Computed values

According to r2SCAN, R3m-structured InGaZnO4 with 7.7×10²⁰ W atoms per cubic centimeter in place of 6.25% of its Zn atoms (Ga and Zn in separate layers, periodic neutral dopants, undoped r2SCAN lattice, site symmetry 3m, no SOC) (remark: not checked against measurements) has an average position of the lowest minority-spin W d state in the conduction band above E_VBM of 4.34 eV, a low-energy edge of the first minority-spin tungsten d level in the conduction band, referenced to the valence band top of 4.25 eV, a top of the lowest tungsten d level, minority spin, in the conduction band, above the valence band edge of 4.44 eV, a percent occupancy of the lowest minority-spin W d resonant level in the conduction band of 0.0 % and a W character of the lowest minority spin W d-derived conduction-band level of 60 %. According to G0W0@ωB97X-D3(BJ)//ωB97X-D3(BJ), gaseous Hdmap (name: 1-dimethylamino-2-propanol) (remark: not checked against measurements) has an IE of occupied level 15, numbered from the top with degenerate levels merged of 20.3 eV, an IE of occupied level 16, numbered from the top with degenerate levels merged of 23.0 eV, an IE of occupied level 17, numbered from the top with degenerate levels merged of 24.6 eV, an IE of occupied level 18, numbered from the top with degenerate levels merged of 28.8 eV and an IE of occupied level 19, numbered from the top with degenerate levels merged of 31.3 eV. At the harmonic transition-state theory on RPBE//rev-vdW-DF2 level, the reaction MoBr4* → MoBr3* + Br* on Mo(110) precovered with 14.3 Al per nm² (1.12 nm² cell) (remark: may be too fast, as any rise to the separated fragments isn't counted) shows a log10 of the reactive uptake coefficient per gas-surface collision at T = 300 °C of 0.0. According to G0W0@ωB97X-D3(BJ)//ωB97X-D3(BJ), gaseous SnBr2I (name: dibromoiodotin) (remark: not checked against measurements) has an IE of occupied level 13, numbered from the top with degenerate levels merged of 16.2 eV, an IE of occupied level 14, numbered from the top with degenerate levels merged of 21.5 eV, an IE of occupied level 15, numbered from the top with degenerate levels merged of 24.0 eV and an IE of occupied level 16, numbered from the top with degenerate levels merged of 24.4 eV. According to r2SCAN, a freestanding 0.37-nm-thick (010)-oriented thin film of dinickel silicide in Pnma (number of atomic layers N = 2) has a g(EF), electronic density of states per atom at the Fermi level of 0.936 states/(eV atom). At the HSE06 on r²SCAN geometries level, Al:CdS in the wurtzite (P6₃mc) structure at [Al] = 5.5×10²⁰ cm⁻³, i.e. 2.78% of the Cd sites (periodic impurity array (q = 0), undoped r2SCAN+rVV10 latt. params., w/o SOC) (remark: not checked against measurements) shows an rms electron–defect scattering matrix element of the dopant multiplied by supercell volume Ω, for q = 0.47 Å⁻¹ at 0.85 eV from the conduction band edge of 64 eV Å³. At the r²SCAN+rVV10 level, Cd-substituted ZnO in the layered hexagonal phase, kept flat, with Cd at 25% cation-site occupancy (in-plane lattice fixed to that of wurtzite (0001) at 0% biaxial strain, one Zn36Cd12O48 special quasirandom structure) shows a cell volume normalized per cation site of 22.81 Å³, a c/a of 1.440 and a mean in-plane stress (tensile positive) of -13.1 GPa. At the LAK on r²SCAN geometries level, an O atom (bonded to 2 In and 1 Ga; 2.75 Å from the defect) at an O vacancy with one H 2.9 Å away (charge -1; as H on metal; the missing O was bonded to 2 In and 2 Ga; the metals nearest to the vacant site are Zn at 0.9 Å, In at 2.2 Å, In at 2.4 Å, Ga at 2.6 Å and Zn at 3.4 Å) in a-In–Ga–Zn–O with cation ratio In:Ga:Zn = 2:3:1 (remark: such values missed their lab check; a learned potential made the glass; metals trap two of the electrons, and in HSE06 such forms are almost never as stable as charge +1) shows a ¹⁷O quadrupole coupling constant (C_Q) of 4.01 MHz. According to RPBE, GB diffusion of Si in fcc Ir, Σ9 (221)[1-10] symmetric tilt boundary (remark: the same calculation in r2SCAN missed its lab check) has an activation energy for migration of the Si–vacancy pair on Ir sites along [1-10] of 1.24 eV, an activation energy for migration of the Si–vacancy pair on Ir sites along [11-4] of 1.54 eV, an Em^[1-10] (Si interstitial/interstitialcy) of 0.88 eV and an Em^[11-4] (Si interstitial/interstitialcy) of 3.64 eV. At the r²SCAN-D4/SMD//B3LYP-D4 with no outer waters level, the aqueous conversion of [Mn(C3H4N2)2(H2O)5]²⁺ (pentagonal bipyramidal, sextet, ligand bound by 2 ring N, protonated at ring N ×2) to [Mn(C3H4N2)2(H2O)3]²⁺ (trigonal bipyramidal, sextet, ligand bound by 2 ring N, protonated at ring N ×2) (balanced by liquid water; ligand, in any protonation state: pyrazole) (remark: not checked against measurements) shows a standard free energy change ΔG° at 25 °C of -5.0 kJ mol⁻¹. According to B3LYP-D4/C-PCM, the second transition state in the aqueous cleavage of the Si-O bond of SiF3-OZr(OH)3 (a cluster model of a silicate of Zr) by water (3 further explicit waters, in pure water, associative path; at this point: 2 H transfers) has an internuclear distance of the scissile Si–O bond to the leaving group of 1.650 Å and a magnitude of the imaginary wavenumber of 310 1/cm. According to ωB97M-V//ωB97X-D3(BJ), the protonolysis reaction BBr2I(g) + HI(g) → BBrI2(g) + HBr(g) has an Eckart-barrier tunneling enhancement factor at the highest saddle point at 100 °C of 1.7, an Eckart-barrier tunneling enhancement factor at the highest saddle point at 200 °C of 1.4, an Eckart-barrier tunneling enhancement factor at the highest saddle point at 300 °C of 1.2 and an Eckart-barrier tunneling enhancement factor at the highest saddle point at 400 °C of 1.2. At the rev-vdW-DF2 level, the NiAl(100) slab with one Cu atom substituted at the Ni site 1.4 Å below its Al-terminated surface (remark: this method missed its lab check on pure metals; the clean slab may be magnetic) shows a reaction energy for substituting Cu for Ni, consuming solid Cu and forming ferromagnetic solid Ni of 0.88 eV. According to HSE06 ΔSCF on r²SCAN+rVV10 geometries, an O atom (bonded to H and P; accepting an H bond from O, donating an H bond to O) of intact adsorbed BuPO3H2 on a-Al2O3 (7.2 OH/nm²) (coverage 0.45 × 10¹⁴ cm⁻²) (remark: not checked against measurements; one small patch, and a learned potential made the glass; the surface is metastable, as it has a lower form) has a core-level O 1s binding-energy shift (relative to O bonded to H and P in gaseous BuPO3H2) of -1.04 eV. According to HSE06, a Zr atom (bonded to 6 O at 2.06 to 2.21 Å and 1 F at 2.07 Å; bonded to the added F; 1.6 Å into the orthorhombic Hf0.5Zr0.5O2 from the interface) at an O vacancy with added F (charge +1; 0.7 Å into the orthorhombic Hf0.5Zr0.5O2 from the interface) in a stack of o-Hf0.5Zr0.5O2(100) on a-SiO2 (remark: one small model of the interface; the alloy is an ordered stand-in) has a Zr IAO charge (ground state) of 1.64 e. According to DD-RSH-CAM, interstitial Cr in Mg3CdTe4 in P-43m (an ordered alloy) has a r_min(Cr–Te), charge state q = +2 of 2.76 Å, a r_min(Cr–Te), charge state q = +1 of 2.82 Å and a r_min(Cr–Cd), charge state q = 0 of 2.73 Å.